Computed values

We ran DFT (r2SCAN) on Y replacing Hf in polar orthorhombic HfO<sub>2</sub> (#29) (spin magnetic moments of 2 and 1 μB in charge states +1 and 0, respectively) (remark: the same atoms are lower as another defect; one charge would lose its carrier to a band; from an extrapolated curve; such values missed their lab check) and found that its Franck–Condon energy E<sub>FC</sub> in final charge state +1, from the ground-state geometry of initial charge state 0 is 0.58 eV and its electron–phonon coupling strength (Huang–Rhys factor) in charge state +1, from the geometry of charge state 0 is 18.
We ran hybrid DFT (HSE06) on Re on Si's site in β-Si3N4 (P63/m) (net spin 1 μB at charge -4 and 2 μB at charge -5, in a metastable form at charge -5) (remark: one charge is never the lowest (negative U); an unsure charge correction; one charge would lose its carrier to a band; such values missed their lab check) and found that its Franck–Condon energy E<sub>FC</sub> in final charge state -4, from the ground-state geometry of initial charge state -5 is 0.93 eV, its electron–phonon coupling strength (Huang–Rhys factor) in charge state -4, from the geometry of charge state -5 is 31, its effective vibrational energy ħΩ of the charge -4 state along the -4/-5 configuration coordinate is 25 meV, its Franck–Condon energy E<sub>FC</sub> in final charge state -5, from the ground-state geometry of initial charge state -4 is 1.18 eV, its electron–phonon coupling strength (Huang–Rhys factor) in charge state -5, from the geometry of charge state -4 is 36 and its effective vibrational energy ħΩ of the charge -5 state along the -4/-5 configuration coordinate is 29 meV.